DFT results

With r2SCAN, we obtain for Sc6Ta2C7 (C2/m) an atomic volume of 12.9 Å³/atom.